[PBEsol] BiAsO4 (bismuth arsenate) in Pbcn (remark: without LO-TO splitting): highest phonon wavenumber at q = 0 (without LO–TO splitting) = 786 1/cm
[LDA] WC-type molybdenum phosphide, uniaxial strain ε = +2.4% along [1-100]: lowest zone-center optical phonon frequency (negative if imaginary) = 406.3 1/cm
[PBEsol] TaWIr10 in C2/m: ΘD (elastic) = 435.3 K
[PBEsol] Ti3RuAl2 in P4/mmm: bulk modulus B = 133 GPa
[LDA] Pt2Te2ClF3 in P1: cell volume per atom = 18.7 Å3/atom
[r2SCAN] Ir2Zn3 in P-3m1 (remark: without LO-TO splitting): highest phonon wavenumber at q = 0 (without LO–TO splitting) = 263 1/cm
[DD-r2SCANH] CaMgSn in F-43m: theoretical band-gap energy = 1.10 eV
[r2SCAN+SOC] ordered Ga0.5Al0.5P in Cm: cell volume per atom = 20.4 Å3/atom
[HSE06] TlTaF6 in R-3: theoretical Eg^dir = 6.438 eV
[PET-MAD-S 1.6 (machine-learned potential)] hafnon (hafnium silicate), (100)-plane biaxial strain: +2%, cell clamped out of plane: total energy per atom referenced to zero strain = 15.64 meV atom⁻¹, mean in-plane stress σ∥ (positive = tensile) = 11.12 GPa
[RPA@PBEsol] MnGaAl2 in I4/mmm (remark: doubtful: it includes the strain energy of another functional's geometry): formation enthalpy = -0.18 eV/atom
[HSE06] TaHfSi in Fmmm: cell volume per atom = 17.1 Å3/atom
[HSE06] BaAgSn in P63/mmc (remark: without LO-TO splitting): highest phonon wavenumber at q = 0 (without LO–TO splitting) = 152 1/cm
[GAM] ordered Hg0.8Zn0.2S0.8Te0.2 in Imm2: cell volume per atom = 28.5 Å3/atom
[PBEsol] SrAu2Sn2 in I4/mmm: lowest zone-center optical phonon frequency (negative if imaginary) = 35.45 1/cm, 300 K lattice-scattering resistivity in the basal plane = 14.67 micro-ohm cm, phonon-induced electrical resistivity in the c direction at 300 K = 30.90 micro-ohm cm, dimensionless electron–phonon coupling λel-ph = 0.592, average distance an electron travels between collisions at 300 K = 7.275 nm
[PBEsol] ordered Zr1.5Hf0.5Cu in P4/mmm: c33 = 143.1 GPa, c44 = 58.93 GPa, intraband plasma frequency ωp (isotropic average) = 3.520 eV, ħω_p,ab = 3.713 eV, c-axis Drude plasma frequency = 3.099 eV, directionally averaged resistivity–mean free path product = 13.64 10⁻¹⁶ Ω m²
[r2SCAN+D3(BJ)] Sc2YAl2N5 in R3m: formation enthalpy = -1.76 eV/atom
[PET-MAD-S 1.6 (machine-learned potential)] CaIn4BiSb in Cm (remark: doubtful: it relaxed to a cell whose proportions differ from the given one's by over 8%): G_Hill = 11.15 GPa, E_Hill = 30.13 GPa, Γ-point frequency of the computational cell's topmost phonon branch = 181.9 1/cm, energy of mixing ΔE_mix (reference states: CaIn4Bi2 and CaIn4Sb2, both in space group C2/m) = -1.093 meV atom⁻¹, Hill-averaged Poisson ratio = 0.351, longitudinal sound velocity vl (polycrystalline) = 2.641 km s⁻¹
[HSEsol] In2AlN3 in P-3m1, (0001)-plane biaxial strain: +2.4%, cell clamped out of plane: theoretical band-gap energy = 1.72 eV
[r2SCANh] CuHg2InSe4 in I-42m, at the lattice parameters of CuHg2GaSe4: theoretical Eg^dir = 0.323 eV
[PBEsol] Li4BaBi2 in R-3m: lowest zone-center optical phonon frequency (negative if imaginary) = 46.14 1/cm, mean κ_lat (T = 300 K) = 2.600 W/mK, lattice thermal conductivity κ⊥ (normal to c) at 300 K = 3.025 W/mK, lattice thermal conductivity κL along c at 300 K = 1.751 W/mK, directionally averaged lattice thermal conductivity at 300 K without isotope scattering = 2.610 W/mK
[HISS] Cu2ScInS3Te in P1: electron band mass = 0.37 m₀
[PBEsol+DMFT] PtNi3Se6 in R3: max. long-lived d moment (PM state) = 0.149 μB, largest instantaneous d-shell moment m_inst = 1.020 μB, quasiparticle mass renormalization = 1.218
[r2SCAN+SOC] TiRhPtAu in Pmmm: cell volume per atom = 15.1 Å3/atom
[WC] ordered CuAlSTe0.5Se0.5 in P1: electron band mass = 0.17 m₀
[SOGGA] Li2AgZn in P4/mmm, at 6 GPa: cell volume per atom = 13.0 Å3/atom
[r2SCAN] Mg4GaSn in P4/mmm: 300 K lattice-scattering resistivity in the basal plane = 15.27 micro-ohm cm, phonon-induced electrical resistivity in the c direction at 300 K = 17.76 micro-ohm cm, dimensionless electron–phonon coupling λel-ph = 0.314, average distance an electron travels between collisions at 300 K = 12.53 nm
[vdW-DF2] TiGeSi in P4/mmm: formation enthalpy = 0.06 eV/atom
[r2SCAN] Ta2AlW6Ti3 in Imm2: crystal density = 13.87 g/cc, average nearest-neighbor distance ⟨dNN⟩ = 2.686 Å, unit cell dimension a = 4.501 Å, unit-cell parameter b = 9.627 Å, lattice parameter c = 9.037 Å, average distance from Ta to its 14 nearest neighbors = 2.958 Å
[PET-OMAD-S (machine-learned potential)] LiHfPtAl in F-43m: cell volume per atom = 15.4 Å3/atom
[HSE06+BSE] PbTiF6 in Fm-3m, uniaxial strain ε = +3% along [001]: binding energy of the lowest Q = 0 exciton = 2.421 eV, refractive index n at 589 nm with electron-hole interaction = 1.693
[r2SCAN+D3(BJ)] CsOsF6 (cesium hexafluoroosmate(V)) in R-3m: net spin moment = 0.38 μB/atom